{"compound": "oxidative addition reaction Ir(CH2CHCH2)(CO)2 + H2 → IrH2(CH2CHCH2)(CO)2 in the gas phase", "method": "r2SCAN-D4//ωB97X-D3(BJ)", "remark": "the same calculation in ωB97M-V missed its lab check on transition metals' reaction enthalpies", "enthalpy of reaction at 298 K [kJ/mol]": -33.3}
{"compound": "In-Zn-O in the amorphous phase (In:Zn at. ratio 1:3)", "system": "O atom (bonded to 1 In and 3 Zn; 3.29 Å from the defect) at an O vacancy (charge +2; the missing O was bonded to 2 In and 2 Zn; nearest metals In at 2.2 Å, Zn at 2.5 Å, Zn at 2.5 Å, In at 2.7 Å and In at 3.2 Å)", "method": "HSE06 on r2SCAN geometries", "remark": "such values missed their lab check; a learned potential made the glass; the sign means little, as η is near 1", "¹⁷O QCC (C_Q) [MHz]": -4.58}
{"compound": "GaAs", "system": "molybdenum-on-gallium substitution, defect density 1e20 cm-3, +1 charge state, 2 unpaired spins, electron-phonon scattering not included", "method": "PBEsol (partly with r2SCAN force constants) + T-matrix and Boltzmann transport", "remark": "the same calculation in r2SCAN missed its lab check on dopants that give free carriers; the defect's scattering is probably a little low; leaves out scattering by the defect's spin or reorientation; from a small supercell, whose images affect the defect strongly", "mode-averaged phonon-defect scattering rate at ν = 0.5 THz [ns⁻¹]": 0.034, "mode-averaged phonon-defect scattering rate at ν = 1 THz [ns⁻¹]": 0.80, "mode-averaged phonon-defect scattering rate at ν = 1.5 THz [ns⁻¹]": 8.2, "mode-averaged phonon-defect scattering rate at ν = 2 THz [ns⁻¹]": 38, "mode-averaged phonon-defect scattering rate at ν = 3 THz [ns⁻¹]": 42, "mode-averaged phonon-defect scattering rate at ν = 4 THz [ns⁻¹]": 13}
{"compound": "Cu solute at the coincidence interface between Ru(0001) and Ti(0001)", "system": "interfacial solute density of one atom per 1.01 nm², 16:13 surface cells in coincidence at 13.9°, titanium layer strained by 2.2% and 2.2%", "method": "DFT (r2SCAN)", "remark": "not checked against measurements; an idealized interface, with no sites tried inside the Ti; the conductor would break within itself first", "impurity segregation energy at the cleaved Ti surface with respect to a substitutional site in the Ru bulk (negative values favour segregation) [eV]": -0.58}
{"compound": "SiF3 adsorbed on hydroxylated α-Al2O3(0001), with 15.3 bridging OH per nm²", "system": "coverage 0.73 per nm², intact", "method": "HSE06-D3//r2SCAN+rVV10", "remark": "not checked against measurements", "binding energy to the surface (negative if bound) [eV]": -0.97}
{"compound": "gas-phase reaction Al(NH2)(NMe2)2 → Al(NMe2)2 + NH2", "method": "a collision-limit estimate on PBE0-D3(BJ)", "remark": "not checked against measurements", "log10(k∞,max/s⁻¹) at 200 °C": -28.7, "log10(k∞,max/s⁻¹) at 300 °C": -20.5, "log10(k∞,max/s⁻¹) at 400 °C": -14.8}
{"compound": "Pt_5 on clean W-terminated WC(0001)", "system": "most stable configuration found, no reaction with the surface", "method": "DFT (PBEsol)", "remark": "the same calculation in r2SCAN+rVV10 missed its lab check; a larger cell may hold a lower, longer shape", "cluster binding energy per atom vs. separated adatoms on the surface (positive = bound) [eV]": 0.12, "single-atom removal energy, referenced to an isolated adatom on the surface [eV]": 0.15, "E/atom above the bulk metal [eV]": -0.68, "fragmentation energy into adsorbed clusters of 3 and 2 atoms [eV]": 0.27}
{"compound": "added Al atom in hydrogenated amorphous silicon carbide with 42% H (SiC:H)", "system": "q = 0 e, averaged over the simulation cells", "method": "DD-PBE0 on r2SCAN geometries", "remark": "not checked against measurements; the glass is a bond-switching model", "migration energy barrier to a distance of 10 Å, referenced to the lowest site [eV]": 2.93}